DFT-PBEsol run on perovskite-type CaTiO3 in which neodymium replaces 6 of the calcium atoms and aluminum replaces 6 of the titanium atoms in 8 formula units, one special quasirandom structure, stress-free, symmetry Pm (remark: not checked against measurements) finished: minimum Γ-point optical phonon wavenumber (40-atom cell, without LO/TO splitting) = 68 1/cm, ω_max(Γ) (optical modes, 40-atom cell, no LO-TO splitting) = 793 1/cm